Q: What does DD-r²SCAN give for an Ag substitutional on Si in 4H-SiC (#186) (most favourable atomic arrangement for each defect charge) (remark: the spin is unsure; not checked against measurements)?
A: The relaxation volume of the defect with charge -1, electron chemical potential at the VBM is 9.3 Å^3, the relaxation volume in charge state -1 with the Fermi level at the conduction band minimum is 8.9 Å^3, the gradient of formation energy against tensile biaxial strain, (001) plane, charge -1, p-type limit (E_F at VBM) is -143 meV/% and the dE^f/dε under [100] uniaxial tension, charge state -1, E_F = E_V is -57 meV/%.

Task: estimate the r²SCAN result for C on N's site next to P on Si's site in β-Si3N4 (P63/m) (in its lowest form at each charge) (remark: not checked against measurements).
Answer: relaxation volume of the defect with charge +1, electron chemical potential at the VBM 0.9 Å^3 and relaxation volume in charge state +1 with the Fermi level at the conduction band minimum 3.2 Å^3

Q: What does HSE06 give for a Cl substitutional on O in cubic Y2O3 (most favourable atomic arrangement for each defect charge) (remark: not checked against measurements)?
A: The defect relaxation volume for q = 0 is 14.0 Å^3.

Task: estimate the r²SCAN (VASP) result for substitutional Al on the Ge site at the (111) intrinsic stacking fault in Ge (#227) (0 charge state, its own carrier present, heavy-doping regime).
Answer: relaxation volume at a bulk-like site far from the fault plane 2.1 Å^3

Task: estimate the r²SCAN result for interstitial P in HfO2 (Pca21) (in the lowest form on its migration path) (remark: a rival form or path lies close; not checked against measurements).
Answer: relaxation volume of the defect with charge -1, electron chemical potential at the VBM 21.8 Å^3 and relaxation volume in charge state -1 with the Fermi level at the conduction band minimum 20.0 Å^3

Task: estimate the DD-r²SCAN result for an As vacancy in ZB GaAs (most favourable atomic arrangement for each defect charge).
Answer: relaxation volume of the defect with charge -1, electron chemical potential at the VBM -25.0 Å^3, relaxation volume in charge state -1 with the Fermi level at the conduction band minimum -43.3 Å^3, minimum dE_f/dε over defect orientations for biaxial tensile strain in the (001) plane, q = -1, E_F at the VBM 42 meV/%, max. slope of formation energy vs. (001) biaxial tensile strain across orientational variants of the defect, q = -1, E_F = VBM 317 meV/%, strain derivative of the defect formation energy for uniaxial stress along [110] (tensile strain positive), charge state -1, E_F at the VBM, minimum over defect orientations 21 meV/% and max. dE_f/dε over orientations (uniaxial stress ∥ [110], tensile ε > 0, q = -1, E_F = E_VBM) 156 meV/%

Q: What does r²SCAN give for a Hf substitutional on Co in B20 CoSi (remark: not checked against measurements)?
A: The trace of the relaxation volume tensor is 16.5 Å^3, the biaxial strain coefficient of the formation energy, (001) plane, tensile strain positive is -313 meV/% and the strain derivative of the defect formation energy under uniaxial tension along [100] is -113 meV/%.

Q: What does HSE06 give for a Mg substitutional on Si in alpha-quartz SiO2 (#154) (most favourable atomic arrangement for each defect charge) (remark: not checked against measurements)?
A: The relaxation volume of the defect with charge -1, electron chemical potential at the VBM is 16.2 Å^3 and the relaxation volume in charge state -1 with the Fermi level at the conduction band minimum is -0.6 Å^3.

Q: What does HSE06 give for a Hf substitutional on Ga in hexagonal GaN (most favourable atomic arrangement for each defect charge) (remark: not checked against measurements)?
A: The relaxation volume of the defect with charge +1, electron chemical potential at the VBM is 7.3 Å^3, the relaxation volume in charge state +1 with the Fermi level at the conduction band minimum is 13.4 Å^3, the gradient of formation energy against tensile biaxial strain, (001) plane, charge +1, p-type limit (E_F at VBM) is -196 meV/% and the dE^f/dε under [100] uniaxial tension, charge state +1, E_F = E_V is -67 meV/%.

Task: estimate the DD-r²SCAN result for a Fe substitutional on Al in wurtzite AlN (#186) (most favourable atomic arrangement for each defect charge) (remark: not checked against measurements).
Answer: defect relaxation volume for q = 0 2.8 Å^3, slope of the defect formation energy versus biaxial strain in the (001) plane (tensile positive) for charge state 0 -61 meV/% and strain derivative of the defect formation energy under uniaxial tension along [100], charge state 0 -22 meV/%

Q: What does HSE06 give for a Zn vacancy neighboring a Sn substitutional on In in InGaZnO4 (#10) (ordered cation arrangement, most stable geometry at each charge q) (remark: not checked against measurements)?
A: The relaxation volume of the defect with charge -1, electron chemical potential at the VBM is -2.8 Å^3, the relaxation volume in charge state -1 with the Fermi level at the conduction band minimum is -6.5 Å^3, the gradient of formation energy against tensile biaxial strain, (001) plane, charge -1, p-type limit (E_F at VBM) is -36 meV/% and the dE^f/dε under [100] uniaxial tension, charge state -1, E_F = E_V is -10 meV/%.

Q: What does HSEsol give for interstitial H neighboring a Mg substitutional on Ga in β-Ga2O3 (#12) (most favourable atomic arrangement for each defect charge) (remark: not checked against measurements)?
A: The relaxation volume of the defect with charge +1, electron chemical potential at the VBM is 5.3 Å^3 and the relaxation volume in charge state +1 with the Fermi level at the conduction band minimum is 12.4 Å^3.

Task: estimate the DD-r²SCAN result for a Ti substitutional on Ga in zincblende GaP (most favourable atomic arrangement for each defect charge) (remark: not checked against measurements).
Answer: relaxation volume of the defect with charge -1, electron chemical potential at the VBM 7.1 Å^3, relaxation volume in charge state -1 with the Fermi level at the conduction band minimum 9.9 Å^3, gradient of formation energy against tensile biaxial strain, (001) plane, charge -1, p-type limit (E_F at VBM) -46 meV/% and dE^f/dε under [110] uniaxial tension, charge state -1, E_F = E_V -23 meV/%

Task: estimate the HSE06 result for interstitial K in diamond cubic Si (Fd-3m) (in the lowest form on its migration path) (remark: the same calculation in r2SCAN missed its lab check).
Answer: relaxation volume of the defect with charge +1, electron chemical potential at the VBM 26.4 Å^3 and relaxation volume in charge state +1 with the Fermi level at the conduction band minimum 23.6 Å^3

Task: estimate the HSE06 result for a N substitutional on O neighboring a Mg substitutional on Hf in HfZrO4 (#7) (ordered alloy, ground-state structure in each charge state) (remark: not checked against measurements).
Answer: relaxation volume of the defect with charge +3, electron chemical potential at the VBM 7.6 Å^3, relaxation volume in charge state +3 with the Fermi level at the conduction band minimum 12.8 Å^3, gradient of formation energy against tensile biaxial strain, (001) plane, charge +3, p-type limit (E_F at VBM) -111 meV/% and dE^f/dε under [100] uniaxial tension, charge state +3, E_F = E_V -65 meV/%

Q: What does r²SCAN give for Cr on Ru's site in Ru (P63/mmc) (remark: it's magnetic in only some functionals)?
A: The relaxation volume in a 216-site supercell is -1.0 Å^3, the distance from the point-defect atom to the closest ruthenium atom is 2.63 Å, the Bader net charge of the chromium atom forming the defect is 0.86 e and the m_loc(Cr defect), sign relative to the total moment of the cell is 1.88 Bohr magnetons.